First-principles data

compound & space group & case & functional & remark & result \\
\hline
YAl₃N₄ & Cm, No. 8 & substitutional Co on the Al site (Co_Al), alloy with ordered site occupancy, 2a crystallographic site with 4 adjacent nitrogen atoms, 1.96 Å away on average & DFT-HSE06 & this method missed its lab check & lowest stable charge -1 e \\
dissociation of adsorbed Al(CH₃)₃F into adsorbed Al(CH₃)₂F and CH₃ on the Al-terminated (110) surface of D0₂₃ ZrAl₃ & - & - & r2SCAN+rVV10//rev-vdW-DF2 & the same calculation in rev-vdW-DF2 missed its lab check; no saddle was found on the path & energy of the proposed path's top above the adsorbed reactant 0.28 eV \\
a 6-atom Rh cluster on β-Si3N4(10-10) with 4.5 NH2 and 4.5 NH per nm² & - & lowest form found, unreacted with the surface & rev-vdW-DF2 & the same calculation in r2SCAN+rVV10 missed its lab check; may include a change of the surface itself; an atom lies within the surface & energy per atom relative to the bulk metal 2.12 eV; binding energy per atom against free atoms (positive if bound) 3.99 eV; energy to split into adsorbed clusters of 4 and 2 atoms 3.22 eV; energy to split into adsorbed clusters of 3 and 3 atoms 4.18 eV \\
CoSi₂(111) without adsorbates, its outer trilayer consisting of one Co plane between two Si planes & - & C atom (bonded to O and Co, and to Co of the surface) of intact adsorbed Co2(CO)8, coverage 0.91 × 10¹⁴ cm⁻² & PBEsol ΔSCF on r2SCAN+rVV10 geometries & not checked against measurements; at best metastable, as a reacted form is lower & core-level C 1s binding-energy shift (relative to C bonded to O and Co in gaseous Co2(CO)8, a mean over 6 such atoms, after adding the adsorbate-free surface's work function) -3.37 eV \\